| Compound | System | Method | Remark | d_min(O–Sn) [Å] | Longest O-Sn bond distance [Å] | r(O_surf–Mo_ads) [Å] |
|---|---|---|---|---|---|---|
| pristine rutile SnO2(110) | surface O atom (bonded to 2 Sn, and to Mo of the adsorbate; level with the adsorbate-free surface's top heavy atom) beside the adsorbed product of the step MoO2Cl2 → MoO2Cl* + Cl*, θ = 0.78 nm⁻² | r2SCAN+rVV10 | the product may have lower forms | 2.08 | 2.26 | 2.08 |